Simulation summary

| Formula | Symmetry | System | Method | Mean atomic volume [Å³/atom] |
|---|---|---|---|---|
| SiGeO4 | I-4 | 1 + 1 superlattice | DFT-HSE06 | 16 |
| Ca6SnGeO2 | P4/mmm | 1:1 superlattice | DFT-HSE06 | 22 |